LaCoIr intermetallic [Imma], at 20 GPa by HSE06 hybrid DFT => electronic DOS in a window of about ±0.2 eV centered on the Fermi energy 0.287 states/eV per atom
Fe2IrAl3 [P4/mmm] by HLE17 => electronic DOS in a window of about ±0.2 eV centered on the Fermi energy 0.673 states/eV per atom, electron spin polarization in an energy window around E_F -49.89 %, largest local magnetic moment (spin contribution) 1.975 μ_B